DFT results

Calculations on C interstitial near the nitrided SiO2/4H-SiC interface on the polar faces (0.6 Å into the amorphous SiO2 from interface 2, the C face, (000-1), of 4H-SiC against nitrided SiO2, bonded to 2 C at charge +2, bonded to 1 C + 3 Si at charge -2) with TASK (remark: one site in one model; shallow levels aren't counted; includes a wider rearrangement of the stack; its rebonding leaves an atom further out short of a bond; the defect moves or rebonds away from this site) yield a thermodynamically stable charge state with EF at the 4H-SiC valence band maximum of 1 e and a stable charge state at the CBM of 4H-SiC of 0.00 e.